gaseous SBr, name: sulfur monobromide / ωB97X-D3(BJ) / internuclear separation R(S–Br) 2.117 Å